an Ag5Ga4(100) slab in I4/mmm (9.9 Å slab) was studied in HSE, where its calculated bandgap energy equals 0.00 eV.
Within HSE, an Ag4SnSe5(001) slab in I4/m (8.2 Å slab) (remark: doubtful: it includes the strain energy of another functional's geometry) is found to have a surface energy σ of 0.29 J m⁻².
Ca2Pt2GaSn3 in Cm was studied in GGA-PBEsol, where its cell parameter a equals 10.70 Å, its unit cell dimension b equals 4.369 Å, its unit-cell edge length c equals 7.325 Å, its theoretical density equals 8.691 g/cc, its mean nearest-neighbour (NN) spacing equals 2.769 Å and its cell angle beta (conventional cell) equals 90.38 deg.
Within GGA-PBEsol, a Zr4InC2S(11-20) slab in P-6m2 (5.0 Å slab) is found to have a density of states within about 0.2 eV of the Fermi energy of 0.674 states/eV per atom.